{"formula": "BaBe2PAs", "sg": "I4mm", "xc": "PBEsol", "formation enthalpy [eV atom⁻¹]": -0.70}
{"formula": "trigonal ScLuRb2S4", "sg": "P-3m1", "xc": "SCAN+rVV10", "formation enthalpy [eV atom⁻¹]": -2.10}
{"formula": "trigonal Fe5Ge", "sg": "P-3m1", "xc": "PET-OMat-S (machine-learned potential)", "formation enthalpy [eV atom⁻¹]": -0.08}
{"formula": "monoclinic Mn3HgS2Te2", "sg": "Cm", "xc": "r2SCAN", "formation enthalpy [eV atom⁻¹]": -0.70}
{"formula": "trigonal MoZrC", "sg": "P31m", "xc": "HSE06", "remark": "doubtful: it includes the strain energy of another functional's geometry", "formation enthalpy [eV atom⁻¹]": -0.46}
{"formula": "cubic GaAgZr", "sg": "F-43m", "xc": "PBEsol", "formation enthalpy [eV atom⁻¹]": -0.17}
{"formula": "trigonal ordered Rb0.5Na0.5AgSe", "sg": "P-3m1", "xc": "r2SCAN", "formation enthalpy [eV atom⁻¹]": -0.77}
{"formula": "cubic ordered Hf0.5Zr0.5Pd2", "sg": "F-43m", "xc": "LDA", "remark": "doubtful: it includes the strain energy of another functional's geometry", "formation enthalpy [eV atom⁻¹]": -0.52}
{"formula": "Na3AsS4", "sg": "Pmn21", "xc": "HSE06", "formation enthalpy [eV atom⁻¹]": -0.84}
{"formula": "tetragonal Ag2InAu", "sg": "P4mm", "xc": "r2SCAN+D3(BJ)-ATM", "formation enthalpy [eV atom⁻¹]": -0.08}
{"formula": "orthorhombic AlAuMoTi", "sg": "Pmmm", "xc": "LDA", "remark": "doubtful: it includes the strain energy of another functional's geometry", "formation enthalpy [eV atom⁻¹]": -0.41}
{"formula": "cubic AlTi3N4", "sg": "Pm-3m", "xc": "PBEsol", "formation enthalpy [eV atom⁻¹]": -1.70}